crystal & functional & remark & result \\
\hline
β-Al$_{0.5}$In$_{0.25}$Ga$_{1.25}$O$_3$/β-Al$_{1.25}$In$_{0.25}$Ga$_{0.5}$O$_3$ heterostructure, coherently strained to (−201)-oriented β-Al$_{0.75}$Ga$_{1.25}$O$_3$ & a dielectric-dependent hybrid + SOC & this method failed a lab check: barrier for holes & valence-band offset (β-Al$_{0.5}$In$_{0.25}$Ga$_{1.25}$O$_3$ minus β-Al$_{1.25}$In$_{0.25}$Ga$_{0.5}$O$_3$) 0.294 eV \\
β-Al$_{0.25}$In$_{0.25}$Ga$_{1.5}$O$_3$/β-Al$_{1.25}$In$_{0.25}$Ga$_{0.5}$O$_3$ heterostructure, coherently strained to (−201)-oriented β-Al$_{0.25}$In$_{0.25}$Ga$_{1.5}$O$_3$ & a dielectric-dependent hybrid + SOC & this method failed a lab check: barrier for holes & valence-band offset (β-Al$_{0.25}$In$_{0.25}$Ga$_{1.5}$O$_3$ minus β-Al$_{1.25}$In$_{0.25}$Ga$_{0.5}$O$_3$) 0.264 eV \\
SrZr$_x$Ti$_{1-x}$O$_3$ (x = 0.25)/CaSnO$_3$ heterostructure, coherently strained to (001)-oriented NdGaO$_3$ & a dielectric-dependent hybrid + SOC & - & valence-band offset (SrZr$_{0.25}$Ti$_{0.75}$O$_3$ minus CaSnO$_3$) 0.823 eV; calculated band gap of SrZr$_{0.25}$Ti$_{0.75}$O$_3$ 3.82 eV; calculated band gap of CaSnO$_3$ 5.32 eV \\
PbTiO$_3$/CaSnO$_3$ heterostructure, coherently strained to (001)-oriented KTaO$_3$ & a dielectric-dependent hybrid + SOC & - & valence-band offset (PbTiO$_3$ minus CaSnO$_3$) 1.86 eV; calculated band gap of PbTiO$_3$ 2.37 eV; calculated band gap of CaSnO$_3$ 4.83 eV \\